First-principles data

According to HSE06, SrHgSiSe4 (Ama2) has a calculated least direct gap of 2.56 eV and a calculated band gap with spin-orbit coupling of 2.38 eV.
At the r2SCAN level, Pr2Pd2Ag (P4/mbm) (remark: 4f moments left out) shows a net magnetic moment of 0.00 μB/atom.
At the r2SCAN level, Al3BC (P63cm) shows a shear modulus of 140 GPa and a Young's modulus of 321 GPa.
At the r2SCAN level, Mg3Sc4O9 (R3) shows a density of 3.59 g/cm³, an energy above competing phases of 176 meV/atom and a cohesive energy of 6.28 eV/atom.